LiAsSe$_2$ [C2/m, no. 12] | r²SCAN | minimum Li–neighbor distance d$_{min}$ 2.768 angstrom